Simulation summary

## Al₇C in P3
r²SCAN results
heat of formation: 0.0 eV/atom

## Hf2Sb in Pnnm
r²SCAN results
mass density: 11.87 g cm⁻³
E_compound − E_competing phases: -7 meV/atom
cohesive energy (E_coh): 5.66 eV/atom
DOS at E_F: 0.53 per eV per atom

## Sn₅Ge₄ in P3̄m1
r²SCAN results
mass density: 5.52 g cm⁻³
E_compound − E_competing phases: 37 meV/atom
cohesive energy (E_coh): 3.50 eV/atom
DOS at E_F: 0.02 per eV per atom

## Ti₅NiSb₃ in P6₃/mcm, double counting: fixed, bands: pbesol, kelvin: 600
PBEsol+DMFT at 600 K with a fixed double counting, paramagnetic results
E_g (DMFT, paramagnetic): 0.0 eV
m*/m_band (DMFT): 1.27
γ_DMFT per f.u.: 23.2 mJ/(mol K²)
maximum persistent local magnetic moment along one axis in the paramagnetic state (DMFT): 0.19 μB
largest DMFT instantaneous local moment m_inst along the spin quantisation axis: 1.68 μB